DFT results

Within LDA, Cd6 S2 Se3 Te1 in Cm (remark: doubtful: the gap is so narrow that the bands may be inverted) is found to have a mean electron mass of 0.05 electron masses.
Within PBEsol, Ag1 Cl6 Fr1 K1 Lu1 in F-43m is found to have a mean electron mass of 0.33 electron masses.
Within r2SCAN, Mg6 O2 Os1 S6 in I4/mmm is found to have a mean electron mass of 1.72 electron masses.
K2NiF4-type Ca₂GeO₄ (+1.5% (100) biaxial strain, out-of-plane dimension fixed) was studied in WC, where its mean electron mass equals 0.40 electron masses.
Within r2SCAN, Mg1 O3 V1 in Cmcm (-3% (010) biaxial strain, out-of-plane dimension fixed) is found to have a mean electron mass of 2.30 electron masses.
N1 O2 Sr1 Ta1 in Pmc2₁ (-1% [010] uniaxial strain) was studied in WC, where its mean electron mass equals 0.60 electron masses.
Ag1 Au1 Se4 Si1 Zn1 in I-4 was studied in r2SCAN, where its mean electron mass equals 0.08 electron masses.
Bi2 Se4 Sn1 Te1 in P1 was studied in PBEsol (remark: doubtful), where its mean electron mass equals 0.29 electron masses.
Al1 B3 N1 P3 in Amm2 was studied in PBEsol (remark: doubtful: the gap is so narrow that the bands may be inverted), where its mean electron mass equals 0.34 electron masses.
Ag4 Cl5 Cu1 in R3m (ε_biax = +1.6% in the (0001) plane) was studied in r2SCAN, where its mean electron mass equals 0.30 electron masses.
Within PBEsol, C2 Cu1 N3 in Pnma (at 8 GPa) (remark: doubtful) is found to have a mean electron mass of 0.79 electron masses.
Within PBEsol, CsGeTaS5 in P-1 (remark: doubtful) is found to have a mean electron mass of 0.48 electron masses.
Within r2SCAN, Cl5 Mo1 O1 Rb2 in I4mm (ε_biax = -1% in the (110) plane) (remark: doubtful) is found to have a mean electron mass of 2.04 electron masses.
Within LDA, Li3 O4 V1 in P2/c is found to have a mean electron mass of 3.23 electron masses.
CuPN2 in I-42d was studied in TASK, where its mean electron mass equals 0.39 electron masses.
Na2 Se2 Sr1 in P-3m1 (ε_biax = -1% in the (11-20) plane) was studied in HSE06, where its mean electron mass equals 0.24 electron masses.